First-principles data

compound  system  theory  remark  free-surface segregation energy from a substitutional site in bulk Mo (negative if bound) (solute on the graphene fracture surface) [eV]
zinc at the coincidence interface joining Mo(110) to a graphene bilayer  1 solute per 1.12 nm², 16:22 surface-cell coincidence, twist 6.2°, graphene strain -0.1% and -2.6%  r2SCAN+rVV10  not checked against measurements; an idealized interface, with no sites tried inside the graphene  1.00